First-principles data

Crystal  Symmetry  System  Method  Calculated band gap [eV]
Ti2MoZn3  P4/mmm  -  HSE06  0.00
Co2SbAsS2  P21  -  HSE06  1.48
Ca3PBr3  Pm-3m  -  r²SCAN  2.01
MgCd5S3Se3  P3m1  -  HSE06  1.87
GaAlNP  P3m1  in the GaAlNAs lattice  HSE06  0.00
MoCu  P6_3/mmc  -  HISS  0.00
LiAgGa2Te4  I-42m  -  DD-PBE0+SOC  0.73
ordered Mg0.75Zn0.25O  Imm2  external pressure of 4 GPa  DSH  6.08